Simulation summary

When Os dissolved in cubic TiN (No. 225) (chemical potentials bounded by the elemental phases or spontaneous vacancy formation, competing compounds not considered) is calculated with r2SCAN meta-GGA (remark: not checked against measurements), the equilibrium activation energy of diffusion as an interstitial, from its most stable site (Ti-rich) is 6.88 eV and the equilibrium activation energy of diffusion as an interstitial, from its most stable site (N-rich) is 9.09 eV.
When dissolved Os in ZrB2 (P6/mmm) (rich limits set by the pure elements or spontaneous vacancies, ignoring other compounds) is calculated with optB86b-vdW on r²SCAN geometries (remark: not checked against measurements; may not be converged with the cell's size; this route is in doubt), the equilibrium activation energy of diffusion as an interstitial, from its most stable site (Zr-rich) is 7.67 eV and the equilibrium activation energy of diffusion as an interstitial, from its most stable site (B-rich) is 10.60 eV.
We ran optB86b-vdW on r²SCAN geometries on dissolved Pt in Ni2Si (Pnma) (rich limits set by the pure elements or spontaneous vacancies, ignoring other compounds) (remark: not checked against measurements; this route is in doubt) and found that its equilibrium activation energy of diffusion as an interstitial, from its most stable site (Ni-rich) is 4.06 eV and its equilibrium activation energy of diffusion as an interstitial, from its most stable site (Si-rich) is 4.87 eV.
We ran RPBE on r²SCAN geometries on Zn dissolved in cubic W (No. 223) (remark: the same calculation in r2SCAN missed its lab check) and found that its equilibrium activation energy of diffusion as an interstitial, from its most stable site is 5.83 eV.
When Na dissolved in trigonal Ta2C (No. 164) (chemical potentials bounded by the elemental phases or spontaneous vacancy formation, competing compounds not considered) is calculated with RPBE on r²SCAN geometries (remark: not checked against measurements), the equilibrium activation energy of diffusion as an interstitial, from its most stable site (Ta-rich) is 5.70 eV and the equilibrium activation energy of diffusion as an interstitial, from its most stable site (C-rich) is 6.70 eV.
When Ta dissolved in hexagonal WC (No. 187) (chemical potentials bounded by the elemental phases or spontaneous vacancy formation, competing compounds not considered) is calculated with r2SCAN meta-GGA (remark: not checked against measurements; this route is in doubt), the equilibrium activation energy of diffusion as an interstitial, from its most stable site (W-rich) is 15.26 eV and the equilibrium activation energy of diffusion as an interstitial, from its most stable site (C-rich) is 15.72 eV.
We ran optB86b-vdW on r²SCAN geometries on dissolved Sn in TaN (P-62m) (rich limits set by the pure elements or spontaneous vacancies, ignoring other compounds) (remark: not checked against measurements; may not be converged with the cell's size; this route is in doubt) and found that its equilibrium activation energy of diffusion as an interstitial, from its most stable site (Ta-rich) is 10.30 eV and its equilibrium activation energy of diffusion as an interstitial, from its most stable site (N-rich) is 12.98 eV.
When Ge dissolved in hexagonal NbN (No. 187) (chemical potentials bounded by the elemental phases or spontaneous vacancy formation, competing compounds not considered) is calculated with optB86b-vdW on r²SCAN geometries (remark: not checked against measurements), the equilibrium activation energy of diffusion as an interstitial, from its most stable site (Nb-rich) is 8.03 eV and the equilibrium activation energy of diffusion as an interstitial, from its most stable site (N-rich) is 10.01 eV.
We ran optB86b-vdW on r²SCAN geometries on Be dissolved in tetragonal Ta (No. 136) (remark: the same calculation in r2SCAN missed its lab check) and found that its equilibrium activation energy of diffusion as an interstitial, from its most stable site is 1.92 eV.
We ran optB86b-vdW on r²SCAN geometries on Pt dissolved in trigonal Nb2N (No. 162) (chemical potentials bounded by the elemental phases or spontaneous vacancy formation, competing compounds not considered) (remark: not checked against measurements; a lower, disordered structure isn't counted; this route is in doubt) and found that its equilibrium activation energy of diffusion as an interstitial, from its most stable site (Nb-rich) is 3.90 eV and its equilibrium activation energy of diffusion as an interstitial, from its most stable site (N-rich) is 5.47 eV.
When Ir dissolved in tetragonal Nb4N3 (No. 139) (chemical potentials bounded by the elemental phases or spontaneous vacancy formation, competing compounds not considered) is calculated with r2SCAN meta-GGA (remark: not checked against measurements), the equilibrium activation energy of diffusion as an interstitial, from its most stable site (Nb-rich) is 4.90 eV and the equilibrium activation energy of diffusion as an interstitial, from its most stable site (N-rich) is 6.53 eV.
We ran RPBE on r²SCAN geometries on Ni dissolved in hexagonal NbSi2 (No. 180) (chemical potentials bounded by the elemental phases or spontaneous vacancy formation, competing compounds not considered) (remark: not checked against measurements) and found that its equilibrium activation energy of diffusion as an interstitial, from its most stable site (Nb-rich) is 2.94 eV and its equilibrium activation energy of diffusion as an interstitial, from its most stable site (Si-rich) is 2.31 eV.
We ran r2SCAN meta-GGA on Ag dissolved in cubic RuSi (No. 221) (chemical potentials bounded by the elemental phases or spontaneous vacancy formation, competing compounds not considered) (remark: not checked against measurements; this route is in doubt) and found that its equilibrium activation energy of diffusion as an interstitial, from its most stable site (Ru-rich) is 8.02 eV and its equilibrium activation energy of diffusion as an interstitial, from its most stable site (Si-rich) is 7.75 eV.
We ran optB86b-vdW on r²SCAN geometries on Ta dissolved in cubic Mo3Si (No. 223) (chemical potentials bounded by the elemental phases or spontaneous vacancy formation, competing compounds not considered) (remark: not checked against measurements) and found that its equilibrium activation energy of diffusion as an interstitial, from its most stable site (Mo-rich) is 9.04 eV and its equilibrium activation energy of diffusion as an interstitial, from its most stable site (Si-rich) is 9.45 eV.
We ran optB86b-vdW on r²SCAN geometries on dissolved Ti in V2N (P-31m) (rich limits set by the pure elements or spontaneous vacancies, ignoring other compounds) (remark: not checked against measurements; this route is in doubt) and found that its equilibrium activation energy of diffusion as an interstitial, from its most stable site (V-rich) is 6.53 eV and its equilibrium activation energy of diffusion as an interstitial, from its most stable site (N-rich) is 8.17 eV.
When Mg dissolved in trigonal Ta2N (No. 162) (chemical potentials bounded by the elemental phases or spontaneous vacancy formation, competing compounds not considered) is calculated with optB86b-vdW on r²SCAN geometries (remark: not checked against measurements), the equilibrium activation energy of diffusion as an interstitial, from its most stable site (Ta-rich) is 7.85 eV and the equilibrium activation energy of diffusion as an interstitial, from its most stable site (N-rich) is 9.40 eV.
We ran PBEsol on r²SCAN geometries on Mo dissolved in orthorhombic RhSi (No. 62) (chemical potentials bounded by the elemental phases or spontaneous vacancy formation, competing compounds not considered) (remark: not checked against measurements) and found that its equilibrium activation energy of diffusion as an interstitial, from its most stable site (Rh-rich) is 3.29 eV and its equilibrium activation energy of diffusion as an interstitial, from its most stable site (Si-rich) is 5.06 eV.
We ran PBEsol on r²SCAN geometries on Ga dissolved in cubic Ni3Si (No. 221) (chemical potentials bounded by the elemental phases or spontaneous vacancy formation, competing compounds not considered) (remark: not checked against measurements) and found that its equilibrium activation energy of diffusion as an interstitial, from its most stable site (Ni-rich) is 5.74 eV and its equilibrium activation energy of diffusion as an interstitial, from its most stable site (Si-rich) is 4.94 eV.
We ran RPBE on r²SCAN geometries on dissolved Ca in Ta4N5 (I4/m) (rich limits set by the pure elements or spontaneous vacancies, ignoring other compounds) (remark: not checked against measurements) and found that its equilibrium activation energy of diffusion as an interstitial, from its most stable site (Ta-rich) is 4.89 eV and its equilibrium activation energy of diffusion as an interstitial, from its most stable site (N-rich) is 6.66 eV.
When dissolved Ir in ZrC (Fm-3m) (rich limits set by the pure elements or spontaneous vacancies, ignoring other compounds) is calculated with optB86b-vdW on r²SCAN geometries (remark: not checked against measurements), the equilibrium activation energy of diffusion as an interstitial, from its most stable site (Zr-rich) is 4.97 eV and the equilibrium activation energy of diffusion as an interstitial, from its most stable site (C-rich) is 6.16 eV.
We ran RPBE on r²SCAN geometries on Os dissolved in cubic CoSi2 (No. 225) (chemical potentials bounded by the elemental phases or spontaneous vacancy formation, competing compounds not considered) (remark: not checked against measurements) and found that its equilibrium activation energy of diffusion as an interstitial, from its most stable site (Co-rich) is 2.60 eV and its equilibrium activation energy of diffusion as an interstitial, from its most stable site (Si-rich) is 2.91 eV.
We ran RPBE on r²SCAN geometries on Nb dissolved in hexagonal HfB2 (No. 191) (chemical potentials bounded by the elemental phases or spontaneous vacancy formation, competing compounds not considered) (remark: not checked against measurements; may not be converged with the cell's size; this route is in doubt) and found that its equilibrium activation energy of diffusion as an interstitial, from its most stable site (Hf-rich) is 14.64 eV and its equilibrium activation energy of diffusion as an interstitial, from its most stable site (B-rich) is 17.57 eV.